formula & symmetry & case & theory & remark & result \\
\hline
Na₄MnO₄ & #2 & - & r2SCAN+U & - & mean atomic volume 13.3 Å³/atom \\
RbScO₂ & #166 & start: HSE06 & G0W0 from HSE06 & - & min. Eg^dir (G0W0, HSE06 start) 6.64 eV; smallest vertical gap relative to the band gap Eg, both from HSE06-based G₀W₀ 0.41 eV \\
SrCu₂Al₃ & #191 & - & r2SCAN+rVV10 & - & magnetic moment 0.00 μB/atom \\
Ge₃Si₁₃ & #1 & Ni dopant on a Ge site & the study of a defect (r2SCAN, against HSE06's band edges) & - & defect formation energy at mid-gap under the most favorable growth conditions 2.68 eV \\
Fe₁₃Zn₃ & #221 & - & r2SCAN meta-GGA & - & mean atomic volume 12.0 Å³/atom \\
Ga₂SiSe & #122 & - & r2SCAN meta-GGA & no self-trapped carrier was found & stabilisation energy of the self-trapped hole relative to the delocalised hole 0.00 eV \\
U2Ru6B & Fm-3m & - & r2SCAN meta-GGA & - & magnetic moment 0.00 μB/atom \\
ScAlN2 & Pmc21 & - & HSE06 with spin-orbit coupling where it matters, at 300 K & - & m*_DOS,e (HSE06) 0.91 m₀ \\
Ta₈Ru & #139 & - & r2SCAN+rVV10 & - & mean atomic volume 17.3 Å³/atom \\
LiAgTiF₆ & #163 & - & r2SCAN meta-GGA & - & mass per unit volume 3.88 g/cm^3; energy above the lowest-energy combination of other phases 9 meV/atom; cohesive energy 4.65 eV/atom \\
MgAg₃Au₂ & #155 & - & r2SCAN meta-GGA & - & E_f -0.21 eV/atom \\
TiPtSi & Pnma & interstitial N & r2SCAN meta-GGA & - & binding energy Eb of one inserted N atom -0.51 eV; relaxation volume Ω_rel of an interstitial nitrogen atom 9.0 Å^3; change in total magnetic moment of the cell on adding one N atom 0.00 Bohr magnetons \\
Ba₈IrO₂(010) slab & #12 & - & r2SCAN+rVV10 & - & surface energy σ 0.30 J/m^2 \\
CdAlAsSe & #160 & - & HSE06 hybrid DFT & - & calculated Eg (direct) 2.01 eV \\
NaBeAs & #194 & - & r2SCAN+rVV10 & - & E_f -0.53 eV/atom \\
V₇Sn & #139 & face: (0 0 1) & DFT (PBEsol) & - & {001} Wulff area fraction 17.7 % \\
YUPd₆(111) slab & #123 & - & r2SCAN meta-GGA & - & surface energy σ 1.66 J/m^2 \\
RuBe₃(211) slab & #139 & - & r2SCAN meta-GGA & - & surface energy σ 2.59 J/m^2 \\
Ba₂InI & #63 & neutral I vacancy & r2SCAN+rVV10 & - & change in total cell magnetization due to one vacancy 0.00 Bohr magnetons \\
Cd₂Si₂AsP₃ & #5 & - & r2SCAN meta-GGA & - & mass per unit volume 4.27 g/cm^3; energy above the lowest-energy combination of other phases 3 meV/atom; cohesive energy 3.33 eV/atom \\
CuIn₃Sb₂Te₂ & #5 & - & r2SCAN+rVV10 & - & mass per unit volume 5.80 g/cm^3; energy above the lowest-energy combination of other phases 22 meV/atom; cohesive energy 3.06 eV/atom \\
NaCl-type yttrium monoarsenide & - & - & r2SCAN meta-GGA & - & calculated VBM–CBM gap 0.00 eV \\
NbS3-I & P-1 & - & r2SCAN meta-GGA & - & bulk modulus 32 GPa \\
Sc₃IrO(130) slab & #63 & - & r2SCAN meta-GGA & - & workfunction 3.59 eV \\